Simulation summary

SrC in C2/m
functional: r2SCAN+rVV10
mean Sr Bader volume: 34.8 Å^3
mean C Bader volume: 19.7 Å^3

CaIrO3 in Cmcm
functional: r2SCAN
mean Ca Bader volume: 10.7 Å^3
mean Ir Bader volume: 12.3 Å^3
mean O Bader volume: 11.1 Å^3